{"formula": "CeNiGe", "sg": "P6_3/mmc", "xc": "r²SCAN", "Ce 5d PDOS per atom integrated over occupied states": 2.4, "cerium 5d band centre (filled states only, valence band top at zero) [eV]": -2.48, "Ce 4f PDOS per atom integrated over occupied states": 1.1, "cerium 4f band centre (filled states only, valence band top at zero) [eV]": -0.66, "Ni 3d PDOS per atom integrated over occupied states": 8.8, "nickel 3d band centre (filled states only, valence band top at zero) [eV]": -1.85}
{"formula": "Rb2TlVCl6", "sg": "P2_1/m", "xc": "r2SCAN+U+rVV10", "Rb 4p PDOS per atom integrated over occupied states": 6.0, "rubidium 4p band centre (filled states only, valence band top at zero) [eV]": -9.51, "Tl 6s PDOS per atom integrated over occupied states": 1.9, "thallium 6s band centre (filled states only, valence band top at zero) [eV]": -3.41, "Tl 6p PDOS per atom integrated over occupied states": 0.8, "V 3d PDOS per atom integrated over occupied states": 3.4}
{"formula": "PdAsTe4", "sg": "P2/m", "xc": "r2SCAN+rVV10", "Te 5s PDOS per atom integrated over occupied states": 1.9, "occupied Te 5s band centre relative to EF [eV]": -11.20, "Te 5p PDOS per atom integrated over occupied states": 4.1, "occupied Te 5p band centre relative to EF [eV]": -2.86}
{"formula": "Tl4CdU3O12", "sg": "Im-3m", "xc": "r²SCAN", "Tl 6s PDOS per atom integrated over occupied states": 1.8, "thallium 6s band centre (filled states only, valence band top at zero) [eV]": -2.73, "Tl 6p PDOS per atom integrated over occupied states": 0.5, "thallium 6p band centre (filled states only, valence band top at zero) [eV]": -2.98, "Cd 4d PDOS per atom integrated over occupied states": 9.9, "cadmium 4d band centre (filled states only, valence band top at zero) [eV]": -6.95}